DFT results

We ran DFT-r2SCAN on an O atom (neighbours Ga at 1.90 Å (which has 4 O), Ga at 1.95 Å (4 O), Zn at 2.09 Å (4 O), In at 2.27 Å (2 O); 2.98 Å from the defect) at an O vacancy holding one H (charge -1; as H on metal; the missing O was bonded to 2 In and 2 Zn; nearest metals Zn at 1.7 Å, Zn at 1.9 Å, In at 2.7 Å, In at 2.7 Å and Ga at 3.2 Å) in amorphous InGaZnO$_4$ cooled from the melt at 270 K/ps (remark: such values missed their lab check; a learned potential made the glass; metals trap two of the electrons, and in HSE06 such forms are almost never as stable as charge +1; includes a lasting rearrangement of the glass) and found that its ¹⁷O quadrupole coupling constant (C_Q) is 2.79 MHz and its asymmetry parameter η of the electric field gradient tensor is 0.36.